DFT results

Within optB88-vdW//rev-vdW-DF2, RhI3(ads) on RhAl(110) with Al/Rh termination (remark: the same calculation in rev-vdW-DF2 missed its lab check on binding energies; some starts fell apart, so it may be short-lived) is found to have a G_ads (harmonic), 10 Pa, 200 °C of -4.60 eV, a G_ads (harmonic), 10 Pa, 300 °C of -4.31 eV and a G_ads (harmonic), 10 Pa, 400 °C of -4.03 eV.
Within transition-state theory on HSE06-D3(BJ)//r2SCAN+rVV10, the reaction GeH4(g) → GeH3* + H* (dissociative adsorption) at the two atoms of one dimer (bare Si and bare Si) on clean Si(001)-2×1 (2.36 nm² cell) (remark: r2SCAN+rVV10 missed its lab check on barriers) is found to have a log10 of the surface reaction rate constant in s⁻¹, starting from the adsorbed state, at 800 °C of 10.6 and a log10 of the surface reaction rate constant in s⁻¹, starting from the adsorbed state, at 1000 °C of 10.9.
[Ge(HO2)(OH)5]²⁻ + H2O2 ⇌ [Ge(HO2)2(OH)4]²⁻ + H2O in water (ligand, in any protonation state: peroxide) was studied in ωB97M-V/SMD//B3LYP-D4 with 12 explicit outer waters plus a DLPNO-CCSD(T) correction found without them (remark: not checked against measurements, and ωB97M-V/SMD's mean absolute error on binding constants is 1.8 log units), where its log K at 25 °C equals 2.9.
Within LAK + Landauer transport, titanium incorporated on the nickel sublattice at the Σ5 (310) symmetric tilt grain boundary about [001] in CsCl-type NiAl (3.86 at/nm² of solute) (remark: the same calculation in r2SCAN missed its lab check on pure metals' clean boundaries; may not be converged) is found to have an additional specific resistance due to the solute of 0.554 fΩ m², a resistance-area product of 1.15 fΩ m², an average electron reflection coefficient of 53.4 % and a Landauer–Büttiker conductance per unit area of 0.4650 ×10¹⁵ S/m².